SiH(NMe2)3 adsorbed on bare Cu(111), coverage 1.14 per nm², intact by r2SCAN+rVV10 -> shortest H_ads–Cu_surf bond distance 1.70 Å, largest adsorption-induced change in Si-H bond length 0.082 Å, largest adsorption-induced change in Si-N bond length -0.015 Å